Simulation summary

Task: estimate the DFT-LDA result for Nb10SnPb in #12.
Answer: volume 17.9 Å³/atom